{"formula": "BiTaO4", "sg": "Cmc21", "case": "-0.75% uniaxial strain along [100]", "xc": "DFT-PBE", "CBM effective mass [mₑ]": 0.82}